Simulation summary

Formula, Symmetry, Case, Theory, Electron affinity [eV]
ScGaZnO4, R3m, "(11-20) surface plane, 8.2 Å thick film", HSE03, 2.81